Computed values

At the r2SCAN+U level, K3MnO4 [I-42m] shows a conduction-band density-of-states effective mass of 7.6 m_0, a NC (300 K) of 5.2e+20 cm⁻³, a spacing of the two lowest conduction bands in the spin channel of the CBM of 0.00 eV, an effective hole mass of 6.0 m_0, a mdh* of 7.5 m_0 and a Nv at room temperature of 5.1e+20 cm⁻³.
According to r²SCAN, BaMg₂B₂O₆ [P1̄] has a conduction-band density-of-states effective mass of 0.52 m_0, a NC (300 K) of 9.4e+18 cm⁻³, a ΔE to next CB of 1.61 eV, an effective hole mass of 6.6 m_0, a mdh* of 11 m_0 and a Nv at room temperature of 8.6e+20 cm⁻³.
According to r2SCAN+rVV10, NpBaCl₆ [R3̄] has a conduction-band density-of-states effective mass of 10 m_0, a NC (300 K) of 8.2e+20 cm⁻³, a spacing of the two lowest conduction bands in the spin channel of the CBM of 0.00 eV, a separation between the spin-up and spin-down conduction band minima of 0.51 eV, an effective hole mass of 20 m_0 and a mdh* of 13 m_0.
At the r2SCAN+rVV10 level, Ca₂SbBr [C2/c] shows a conduction-band density-of-states effective mass of 1.0 m_0, a NC (300 K) of 2.6e+19 cm⁻³, a ΔE to next CB of 0.00 eV, an effective hole mass of 0.64 m_0, a mdh* of 0.72 m_0 and a Nv at room temperature of 1.5e+19 cm⁻³.
At the r²SCAN level, Tl2Zn3RhF12 [C2/m] shows a conduction-band density-of-states effective mass of 5.3 m_0, a NC (300 K) of 3.1e+20 cm⁻³, a spacing of the two lowest conduction bands in the spin channel of the CBM of 2.37 eV, a separation between the spin-up and spin-down conduction band minima of 2.28 eV, an effective hole mass of 1.5 m_0 and a mdh* of 3.3 m_0.
At the r2SCAN+rVV10 level, CaRb₂BrCl₃ [Immm] shows a conduction-band density-of-states effective mass of 0.45 m_0, a NC (300 K) of 7.6e+18 cm⁻³, a ΔE to next CB of 0.41 eV, an effective hole mass of 5.7 m_0, a mdh* of 8.2 m_0 and a Nv at room temperature of 5.9e+20 cm⁻³.
According to r²SCAN, M'-lutetium tantalate has a conduction-band density-of-states effective mass of 3.7 m_0, a NC (300 K) of 1.8e+20 cm⁻³, a ΔE to next CB of 0.11 eV, an effective hole mass of 2.7 m_0, a mdh* of 3.8 m_0 and a Nv at room temperature of 1.9e+20 cm⁻³.
At the r2SCAN+U level, NiP₄O₁₂ [C2/c] shows a conduction-band density-of-states effective mass of 10 m_0, a NC (300 K) of 8.3e+20 cm⁻³, a spacing of the two lowest conduction bands in the spin channel of the CBM of 0.00 eV, a separation between the spin-up and spin-down conduction band minima of 0.47 eV, an effective hole mass of 4.4 m_0 and a mdh* of 4.7 m_0.